Calculations on cubic HfPdNiGa in F$\bar{4}$3m (fixed TiPdNiGa cell) with rSCAN yield a net spin moment of 0.00 μ_B/atom.
With DFT-PBEsol, we obtain for Cs2Ca2H2Cl3F in C2/m an atomic volume of 24.8 Å³ per atom.
With DFT-PBEsol, we obtain for orthorhombic In$_3$Ga$_2$P$_2$As$_3$ in Imm2 ((010) biaxial strain, ε = -3.6%) (remark: doubtful: the gap is so narrow that the bands may be crossed or inverted) a theoretical smallest direct gap of 0.135 eV.
Calculations on tetragonal Ag$_2$CuAlSe$_4$ in I$\bar{4}$ (+3.6% uniaxial strain parallel to [001]) with DFT-r2SCAN yield an atomic volume of 23.8 Å³ per atom.
Calculations on rhombohedral In$_3$GaNAs$_3$ in R3m (at 8 GPa) with DFT-PBEsol yield a density of electronic states g(E) within roughly 0.2 eV on either side of the Fermi level of 0.141 states/eV per atom.
Calculations on cubic ZrCo$_2$In in Fm$\bar{3}$m with DFT-PBEsol yield a net spin moment of 0.26 μ_B/atom.
Calculations on hexagonal Ti$_5$Ta in P$\bar{6}$2m (+1.2% uniaxial strain parallel to [0001]) with DFT-HSE06 yield an atomic volume of 17.5 Å³ per atom.
Calculations on rhombohedral Al$_5$Ga$_3$N$_4$As$_4$ in R3m with DFT-r2SCAN yield an E$_f$ of -0.53 eV per atom.
With DFT-r2SCAN, we obtain for tetragonal Ta$_2$Ru$_5$Co in P4/mmm ((100) biaxial strain, ε = +3%) a theoretical band gap of 0.00 eV.
Calculations on rhombohedral ZnV$_2$O$_4$ in R3m (alternating spin-up and spin-down (11$\bar{2}$0) planes) with vdW-DF2 (remark: doubtful: it includes the strain energy of another functional's geometry) yield an energy difference E − E$_{FM}$ (reference initialized as FM) of 211.9 meV per V atom.
With DFT-r2SCAN, we obtain for monoclinic PdSnSe$_4$ in C2/m (initial structure: P$\bar{1}$) (remark: doubtful: it includes the strain energy of another functional's geometry) an energy difference ΔE with respect to the C2/m phase of -0.02 meV atom⁻¹.
With PET-OMAD-S (machine-learned potential), we obtain for hexagonal Zr$_6$GaSi in P$\bar{6}$m2 an elastic tensor component C$_{44}$ of 48.28 GPa and a polycrystalline Poisson's ratio ν (Hill average) of 0.394.
With OFR2, we obtain for orthorhombic ZrGe in Pnma (at 8 GPa) an atomic volume of 17.5 Å³ per atom.
With PBEsol+DMFT, we obtain for Mn3Pt7 in C2/m a largest long-lived d-shell local moment in the paramagnetic state of 3.930 Bohr magnetons and a largest instantaneous d-shell magnetic moment of 4.037 Bohr magnetons.
Calculations on SrAgO2 in P4/mmm with DFT-r2SCAN yield a density of electronic states g(E) within roughly 0.2 eV on either side of the Fermi level of 0.152 states/eV per atom, a mean magnitude of the group velocity on the Fermi surface of 8.435 10⁵ m/s, a G$_{Hill}$ of 53.47 GPa, an aggregate Young's modulus Y (VRH) of 137.2 GPa, an elastic tensor component C$_{11}$ of 276.9 GPa and an elastic tensor component C$_{12}$ of 112.4 GPa.
With DFT-PBEsol, we obtain for tetragonal Nb$_3$Al$_2$ in P4/mbm (at 10 GPa) an atomic volume of 15.9 Å³ per atom.